First-principles data

LiSrSbS₃ (space group P2₁/c); r²SCAN; electron effective mass 0.42 m_0
Ag₂CoTi₂S₆ (space group C2/m); r²SCAN; ΔE_hull 70 meV/atom; atomisation energy per atom 4.31 eV atom⁻¹; ρ 4.25 g/cm3
VCoPd₆ (space group P4/mmm); r²SCAN; bulk elastic modulus 183 GPa
Ac₂CuO₄ (space group I4/mmm); r²SCAN; Néel point 239 K; mean-field estimate of the ordering temperature 449 K; θ_CW -218 K; energy width of the spin-wave spectrum 477 meV; maximum magnon propagation speed 160 km s⁻¹
La₇Rh₅ (space group C2/m); r²SCAN; single-crystal elastic constant C44 6.9 GPa; single-crystal elastic constant C55 18.0 GPa; single-crystal elastic constant C66 23.8 GPa; single-crystal elastic constant C15 -1.1 GPa; single-crystal elastic constant C25 -0.4 GPa; single-crystal elastic constant C35 2.9 GPa
Ba₃S₄I₂ (space group C2/c); r²SCAN+rVV10; ΔE(VB1–VB2) 0.10 eV
Sc₅SbS₄ (space group Immm); r²SCAN; imaginary part of the interband dielectric function at 0.5 eV 38; imaginary part of the interband dielectric function at 0.75 eV 20; imaginary part of the interband dielectric function at 1 eV 9.7; imaginary part of the interband dielectric function at 1.25 eV 6.5; imaginary part of the interband dielectric function at 1.5 eV 4.5; imaginary part of the interband dielectric function at 2 eV 3.8
Y₄Ni₃Pt (space group Pmm2); r²SCAN; shear elastic modulus 22.2 GPa; elastic modulus 61.4 GPa; Poisson's ratio σ 0.38; ρ 7.30 g/cm3; K 82.7 GPa; A^U 2.5
NiCu₂Au₂ (space group C2/m); r²SCAN; single-crystal elastic constant C11 212 GPa; single-crystal elastic constant C12 161 GPa; single-crystal elastic constant C13 130 GPa; single-crystal elastic constant C22 200 GPa; single-crystal elastic constant C23 152 GPa; single-crystal elastic constant C33 225 GPa
Ba2V3F12 (space group P-1); r²SCAN+U; single-crystal elastic constant C24 -1.2 GPa; single-crystal elastic constant C25 -1.5 GPa; single-crystal elastic constant C26 -3.0 GPa; single-crystal elastic constant C34 -5.2 GPa; single-crystal elastic constant C35 -8.9 GPa; single-crystal elastic constant C36 -0.3 GPa
Sc5Pd4Al (space group P4/mmm); r²SCAN; real part of the dielectric constant at a wavelength of 633 nm -4.9; optical dielectric constant (imaginary part, 633 nm) 10
Np2H2SeS (space group P-3m1); r²SCAN; ΔE_hull 0.0 meV/atom; atomisation energy per atom 4.67 eV atom⁻¹; ρ 9.38 g/cm3; spin-orbit-corrected formation energy per atom -1.466 eV atom⁻¹
Ti₂NbMo (space group Cmcm); r²SCAN; E_form -0.03 eV atom⁻¹
Rb₃CmF₈ (space group I4/mmm); r²SCAN; calculated band gap including spin-orbit coupling 0.22 eV
Ca₂LaSbO₆ (space group P2₁/c); r²SCAN + spin-orbit coupling; hole-band spin splitting 0.00 meV; k-linear spin-splitting coefficient of the valence band 0.00 eV Å; conduction-band spin splitting 0.00 meV; conduction-band spin-splitting coefficient α 0.00 eV Å
Sr2Ag3InGe4 (space group P-4m2); r²SCAN; λ_dip (reflectance) 630 nm; reflectivity at the dip 45 %